Calculated properties

crystal & case & method & remark & result \\
\hline
Sr + Sb system (two neutral atoms in free space) & lowest-energy electronic solution found, vs. two non-interacting atoms & scalar-relativistic MP2 & not checked against measurements & potential energy of interaction with the atoms 0.4 Å apart 5392.0 eV; potential energy of interaction with the atoms 0.45 Å apart 3828.2 eV; potential energy of interaction with the atoms 0.5 Å apart 2815.9 eV; potential energy of interaction with the atoms 0.6 Å apart 1634.4 eV; potential energy of interaction with the atoms 0.7 Å apart 984.2 eV; potential energy of interaction with the atoms 0.8 Å apart 594.7 eV \\
Lu + Tl system (two neutral atoms in free space) & lowest-energy electronic solution found, vs. two non-interacting atoms & scalar-relativistic PBE0 & not checked against measurements; lacks spin-orbit coupling, which matters here & potential energy of interaction with the atoms 1.2 Å apart 132.5 eV; potential energy of interaction with the atoms 1.3 Å apart 87.93 eV; potential energy of interaction with the atoms 1.4 Å apart 59.12 eV; potential energy of interaction with the atoms 1.5 Å apart 39.96 eV; potential energy of interaction with the atoms 1.6 Å apart 27.03 eV; potential energy of interaction with the atoms 1.8 Å apart 12.21 eV \\
I + Ir system (two neutral atoms in free space) & lowest-energy electronic solution found, vs. two non-interacting atoms & scalar-relativistic PBE0 & not checked against measurements; lacks spin-orbit coupling, which matters here & potential energy of interaction with the atoms 2 Å apart -0.011 eV; potential energy of interaction with the atoms 2.2 Å apart -2.225 eV \\
an isolated pair of neutral He and Rb atoms & lowest electronic state found, relative to the separate atoms & scalar-relativistic MP2 & not checked against measurements & potential energy of interaction with the atoms 1.3 Å apart 9.744 eV; potential energy of interaction with the atoms 1.4 Å apart 6.959 eV; potential energy of interaction with the atoms 1.5 Å apart 4.943 eV; potential energy of interaction with the atoms 1.6 Å apart 3.498 eV; potential energy of interaction with the atoms 1.8 Å apart 1.752 eV; potential energy of interaction with the atoms 2 Å apart 0.899 eV \\